Simulation summary

| crystal | space group | functional | result |
|---|---|---|---|
| orthorhombic Fe3Pd | Immm, #71 | MACE-MPA-0 (machine-learned potential) | Hill shear modulus 62.99 GPa; polycrystalline Young's modulus (Hill) 167.7 GPa; Poisson's ratio (Hill) 0.332; isotropic aggregate VP 5.341 km/s; polycrystalline shear wave velocity 2.682 km/s; θD from elastic constants 381.0 K |
| monoclinic Co3FePd3 | Cm, #8 | EAM (force field) | Hill shear modulus 50.50 GPa; polycrystalline Young's modulus (Hill) 138.8 GPa; Poisson's ratio (Hill) 0.375; isotropic aggregate VP 4.983 km/s; polycrystalline shear wave velocity 2.231 km/s; θD from elastic constants 319.5 K |
| antiperovskite Sr3SnO | Pm-3m | AM05 | Hill shear modulus 37.75 GPa; polycrystalline Young's modulus (Hill) 89.22 GPa; C11 92.09 GPa; C12 24.02 GPa; C44 40.45 GPa; Poisson's ratio (Hill) 0.182 |
| tetragonal Cl4Li2Mn | I-42m, #121 | LDA | Hill shear modulus 5.86 GPa; polycrystalline Young's modulus (Hill) 15.87 GPa; C11 20.39 GPa; C12 15.24 GPa; C13 16.94 GPa; C33 25.61 GPa |